DFT-r2SCAN predicts that the 119Sn Mössbauer spectrum of MgZr5Sn3 (P63/mcm) has a δ(Sn) relative to CaSnO3 or SnO2 of 1.66 mm/s, a quadrupole splitting (QS) at the Sn site of 0.59 mm/s, an electric field gradient V_zz at Sn of -6.72 ×10²¹ V/m² and a η_Q(Sn) of 0.57.
DFT-r2SCAN gives the 119Sn Mössbauer spectrum of TaPt9Sn2 (P4/mmm) a δ(Sn) relative to CaSnO3 or SnO2 of 1.37 mm/s, a quadrupole splitting (QS) at the Sn site of -0.11 mm/s, an electric field gradient V_zz at Sn of 1.31 ×10²¹ V/m² and a η_Q(Sn) of 0.00.
DFT-r2SCAN gives the 119Sn Mössbauer spectrum of Ce5CuSn3 (P63/mcm) a δ(Sn) relative to CaSnO3 or SnO2 of 1.89 mm/s, a quadrupole splitting (QS) at the Sn site of 0.49 mm/s, an electric field gradient V_zz at Sn of -5.82 ×10²¹ V/m² and a η_Q(Sn) of 0.36.
DFT-r2SCAN gives the 119Sn Mössbauer spectrum of Ba2Pd4SnAs3 (P-4m2) a δ(Sn) relative to CaSnO3 or SnO2 of 2.20 mm/s, a quadrupole splitting (QS) at the Sn site of 1.71 mm/s, an electric field gradient V_zz at Sn of -20.6 ×10²¹ V/m² and a η_Q(Sn) of 0.00.
DFT-r2SCAN predicts that the 119Sn Mössbauer spectrum of Cu6CoSnS8 (F-43m) has a δ(Sn) relative to CaSnO3 or SnO2 of 1.55 mm/s and a quadrupole splitting (QS) at the Sn site of 0.00 mm/s.
DFT-r2SCAN predicts that the 119Sn Mössbauer parameters of RuRhGaSn (F-43m) has a δ(Sn) relative to CaSnO3 or SnO2 of 1.37 mm/s and a quadrupole splitting (QS) at the Sn site of 0.00 mm/s.
DFT-r2SCAN gives the 119Sn Mössbauer spectrum of Y2Hf2Sn2N (I4/mmm) a δ(Sn) relative to CaSnO3 or SnO2 of 1.73 mm/s, a quadrupole splitting (QS) at the Sn site of 0.21 mm/s, an electric field gradient V_zz at Sn of -2.56 ×10²¹ V/m² and a η_Q(Sn) of 0.00.
DFT-r2SCAN predicts that the 119Sn Mössbauer parameters of Pd5AlSn (P4/mmm) has a δ(Sn) relative to CaSnO3 or SnO2 of 1.68 mm/s, a quadrupole splitting (QS) at the Sn site of 0.74 mm/s, an electric field gradient V_zz at Sn of -8.98 ×10²¹ V/m² and a η_Q(Sn) of 0.00.
DFT-r2SCAN predicts that the 119Sn Mössbauer parameters of Au3Sn2 (Fdd2) has a δ(Sn) relative to CaSnO3 or SnO2 of 2.68 mm/s, a quadrupole splitting (QS) at the Sn site of 0.25 mm/s, an electric field gradient V_zz at Sn of -2.66 ×10²¹ V/m² and a η_Q(Sn) of 0.86.
DFT-r2SCAN gives the 119Sn Mössbauer parameters of Zn2Ga5Sn (Immm) a δ(Sn) relative to CaSnO3 or SnO2 of 2.92 mm/s, a quadrupole splitting (QS) at the Sn site of -0.19 mm/s, an electric field gradient V_zz at Sn of 2.18 ×10²¹ V/m² and a η_Q(Sn) of 0.64.
DFT-r2SCAN predicts that the 119Sn Mössbauer parameters of Ba2Sr3Ga5Sn (P-6m2) has a δ(Sn) relative to CaSnO3 or SnO2 of 1.85 mm/s, a quadrupole splitting (QS) at the Sn site of -0.34 mm/s, an electric field gradient V_zz at Sn of 4.09 ×10²¹ V/m² and a η_Q(Sn) of 0.00.
r²SCAN+rVV10 gives the 119Sn Mössbauer parameters of Li2ThSnCl8 (P-1) a δ(Sn) relative to CaSnO3 or SnO2 of 4.35 mm/s, a quadrupole splitting (QS) at the Sn site of 0.84 mm/s, an electric field gradient V_zz at Sn of -9.37 ×10²¹ V/m² and a η_Q(Sn) of 0.74.
DFT-r2SCAN predicts that the 119Sn Mössbauer parameters of ZnIn2GaSn2 (Ibam) has a δ(Sn) relative to CaSnO3 or SnO2 of 2.33 mm/s, a quadrupole splitting (QS) at the Sn site of -0.31 mm/s, an electric field gradient V_zz at Sn of 3.33 ×10²¹ V/m² and a η_Q(Sn) of 0.83.
r²SCAN+rVV10 gives the 119Sn Mössbauer parameters of Cs4CaSn3Cl12 (Im-3m) a δ(Sn) relative to CaSnO3 or SnO2 of 4.28 mm/s, a quadrupole splitting (QS) at the Sn site of -0.39 mm/s, an electric field gradient V_zz at Sn of 4.76 ×10²¹ V/m² and a η_Q(Sn) of 0.00.
DFT-r2SCAN predicts that the 119Sn Mössbauer parameters of AuAlSn (P4/nmm) has a δ(Sn) relative to CaSnO3 or SnO2 of 2.66 mm/s, a quadrupole splitting (QS) at the Sn site of 0.97 mm/s, an electric field gradient V_zz at Sn of -11.7 ×10²¹ V/m² and a η_Q(Sn) of 0.00.
DFT-r2SCAN gives the 119Sn Mössbauer spectrum of K2PuSnBr8 (P2/m) a δ(Sn) relative to CaSnO3 or SnO2 of 2.90 mm/s, a quadrupole splitting (QS) at the Sn site of 0.87 mm/s, an electric field gradient V_zz at Sn of -10.4 ×10²¹ V/m² and a η_Q(Sn) of 0.21.